Computed values

[r2SCAN] sodium thiosulfate in P2_1/c, monoclinic: m_e*[010] = 2.2 m_e, effective mass of electrons at an angle of 9° to the crystallographic c axis = 2.4 m_e, CB effective mass m_e* at 9° from the a* direction = 7.5 m_e